## Fe₂IrRh₆ [C2/m]
LDA results
density of states within about 0.2 eV of the Fermi energy: 1.278 states/eV per atom
spin polarisation near the Fermi level: 20.65 %
maximum spin magnetic moment on a single atom: 2.701 Bohr magnetons

## Sn2Se3 [R-3c], (10-11) surface, 8.7 Å film
r²SCAN results
density of states within about 0.2 eV of the Fermi energy: 0.464 states/eV per atom

## Mg₅La₂Y [I4/mmm], (110) facet, 12.9 Å film
PBEsol results
density of states within about 0.2 eV of the Fermi energy: 1.040 states/eV per atom

## TaRh₂Al [I4/mmm], (100) facet, 10.1 Å film
LDA results
density of states within about 0.2 eV of the Fermi energy: 0.644 states/eV per atom

## MoCo₂, (001)-oriented film, about 8 Å thick ({0001} on the underlying hexagonal axes), with Al for the outermost Co
PBEsol results
density of states within about 0.2 eV of the Fermi energy: 1.012 states/eV per atom
spin polarisation near the Fermi level: -13.10 %
maximum spin magnetic moment on a single atom: 0.667 Bohr magnetons

## TiF [R-3m]
HISS results
density of states within about 0.2 eV of the Fermi energy: 0.233 states/eV per atom
mean Fermi velocity ⟨v_F⟩: 1.414 10⁵ m/s

## Ca₃AgIn₂ [P4/mmm], (110) facet, 5.2 Å film
r²SCAN+SOC results
remark: doubtful
density of states within about 0.2 eV of the Fermi energy: 0.509 states/eV per atom

## Ta₂Mo₃ [P4/mmm], (101) facet, 12.5 Å film
optB88-vdW results
density of states within about 0.2 eV of the Fermi energy: 0.827 states/eV per atom

## La₃Bi₂Se, (101̄0)-oriented film, about 12 Å thick (on the ordered crystal's own axes), with Mo for the outermost Bi
PBEsol results
density of states within about 0.2 eV of the Fermi energy: 0.814 states/eV per atom
spin polarisation near the Fermi level: -10.78 %
maximum spin magnetic moment on a single atom: 0.586 Bohr magnetons

## PtCu₆ [R3̄m], (101̄1) facet, 6.9 Å film
optB88-vdW results
density of states within about 0.2 eV of the Fermi energy: 0.322 states/eV per atom

## Pd₆Cu₂Ge [P6̄2m], (101̄0) facet, 12.5 Å film
HSE03 results
density of states within about 0.2 eV of the Fermi energy: 0.291 states/eV per atom

## Ta2IrAl3 [P63/mmc], (10-10) surface, 8.9 Å film
r²SCAN+D3(BJ)-ATM+SOC results
density of states within about 0.2 eV of the Fermi energy: 0.445 states/eV per atom

## V₄Mo, (0001)-oriented film, about 9 Å thick ({111} on the underlying cubic axes), with Ta for the outermost V
r²SCAN results
density of states within about 0.2 eV of the Fermi energy: 1.435 states/eV per atom

## La₂Mn₂CGe₂ [C2/m], (010) facet, 10.2 Å film
SOGGA results
remark: doubtful
density of states within about 0.2 eV of the Fermi energy: 0.735 states/eV per atom
spin polarisation near the Fermi level: -3.16 %
maximum spin magnetic moment on a single atom: 2.606 Bohr magnetons

## Y2ScIn2 [P4/mbm]
LDA results
density of states within about 0.2 eV of the Fermi energy: 0.995 states/eV per atom

## Pd5Cu4 [I4/mmm]
vdW-DF3-opt2 results
density of states within about 0.2 eV of the Fermi energy: 0.789 states/eV per atom

## Pd₂Ga₂Al, (101̄0)-oriented film, about 11 Å thick (on the ordered crystal's own axes), with Zn for the outermost Ga
HSE06 results
density of states within about 0.2 eV of the Fermi energy: 0.350 states/eV per atom

## LaScPd₂Ga₂ [P3̄m1], (101̄0) facet, 3.8 Å film
BLYP results
remark: doubtful
density of states within about 0.2 eV of the Fermi energy: 1.276 states/eV per atom

## VPtGa [I4mm]
PBEsol results
density of states within about 0.2 eV of the Fermi energy: 0.818 states/eV per atom
mean Fermi velocity ⟨v_F⟩: 2.334 10⁵ m/s

## Ti₂TaNbN₄ [I4/mmm], (100) facet, 8.6 Å film
r²SCAN results
density of states within about 0.2 eV of the Fermi energy: 0.466 states/eV per atom

## MgCuP [P6̄2m], (101̄0) facet, 10.9 Å film
PBEsol results
density of states within about 0.2 eV of the Fermi energy: 0.114 states/eV per atom

## HfTaS₃Se [Pm], isolated sheet, 3 layers
LDA results
density of states within about 0.2 eV of the Fermi energy: 0.387 states/eV per atom

## LaRhGa [P4/nmm], (100) surface, 4.3 Å film
HSE12s results
density of states within about 0.2 eV of the Fermi energy: 0.877 states/eV per atom

## GdAuSn [P6₃mc], (101̄0) facet, 12.1 Å film
PBEsol results
density of states within about 0.2 eV of the Fermi energy: 0.516 states/eV per atom
spin polarisation near the Fermi level: 16.05 %
maximum spin magnetic moment on a single atom: 7.019 Bohr magnetons

## MgYRh [P6̄2m]
r²SCAN results
density of states within about 0.2 eV of the Fermi energy: 0.521 states/eV per atom

## YbHg₂, (112̄0)-oriented film, about 10 Å thick, with Au for the outermost Hg
r²SCAN results
remark: doubtful
density of states within about 0.2 eV of the Fermi energy: 0.408 states/eV per atom

## RhPt₈Pd₂ [C2/m], (001) facet, 17.8 Å film
r²SCAN+D3(BJ)-ATM results
density of states within about 0.2 eV of the Fermi energy: 1.704 states/eV per atom

## MgLaIrGe₂, (100)-oriented film, about 12 Å thick, with Sc for the outermost La
HSE06 results
density of states within about 0.2 eV of the Fermi energy: 0.348 states/eV per atom

## VW₂GeSi₅ [Fmm2]
HSE06 results
density of states within about 0.2 eV of the Fermi energy: 0.267 states/eV per atom

## Mg₄Sc₅Rh [P4/mmm], (101) facet, 9.6 Å film
PBEsol results
remark: doubtful
density of states within about 0.2 eV of the Fermi energy: 1.428 states/eV per atom

## NbSn₂S₄Se₂ [C2/m], isolated sheet, 2 layers
r²SCAN+D3(BJ) results
density of states within about 0.2 eV of the Fermi energy: 0.219 states/eV per atom

## Cu₆InSn [P6̄m2], (112̄0) facet, 13.6 Å film
PBEsol results
density of states within about 0.2 eV of the Fermi energy: 0.346 states/eV per atom